Simulation summary

crystal & case & functional & remark & result \\
\hline
pristine aluminum (111) substrate & W atom (in C6O5W; bonded to 6 C, and to Al of the surface) of reacted W(CO)6 (split into C6O5W (on Al) and O (on Al)), adsorbate coverage of 0.91 per nm² & RPBE ΔSCF on r²SCAN+rVV10 geometries & its lab check passed, but had no case like this; its calibration, in a metal, may not carry over; other products may be lower; less sure for a transition metal in a compound & W 4f7/2 core-level binding energy (CLBE, Fermi-level reference, aligned to one measured peak) 31.36 eV \\
pristine tungsten (110) substrate & surface W atom (bonded to 10 W, and to Cl and Ta of the adsorbate; 0.1 Å above the adsorbate-free surface's top heavy atom; one of 2 alike) beside intact adsorbed TaCl5, adsorbate coverage of 0.88 per nm² & PBEsol ΔSCF on r²SCAN+rVV10 geometries & its lab check passed, but had no case like this; partly dissociated, with a bond stretched by over 18%; at best metastable, as a reacted form is lower & W 4f7/2 core-level binding energy (CLBE, Fermi-level reference, aligned to one measured peak) 31.31 eV; W 4f7/2 core-level shift with respect to the substrate line -0.08 eV \\
a-Si$_{3}$N$_{4}$ with 4.3 F/nm² and 4.3 NH/nm² & W atom (bonded to 6 F, and to N of the surface) of intact adsorbed WF6, adsorbate coverage of 0.86 per nm² & r²SCAN ΔSCF on r²SCAN+rVV10 geometries & its lab check passed, but had no case like this; one small patch, and a learned potential made the glass; the surface is metastable, as it has a lower form; its calibration, in a metal, may not carry over; at best metastable, as a reacted form is lower; less sure, as electrons probably drifted into a level that the hole pulls down; functionals disagree widely; less sure for a transition metal in a compound & W 4f7/2 binding energy (referenced to the vacuum level of the adsorbate-free surface, calibrated to one measured line) 42.76 eV \\
pristine copper (111) substrate & W atom (in Cl3W; bonded to 3 Cl, and to 4 Cu of the surface) of the adsorbed product of the step WCl4* → WCl3* + Cl* (earlier: WCl5 dissociates at its bond to Cl), adsorbate coverage of 1.14 per nm² & PBEsol ΔSCF on r²SCAN+rVV10 geometries & its lab check passed, but had no case like this; its calibration, in a metal, may not carry over; the product may have lower forms; about the mean of a spin-split line; less sure for a transition metal in a compound & W 4f7/2 core-level binding energy (CLBE, Fermi-level reference, aligned to one measured peak) 32.12 eV \\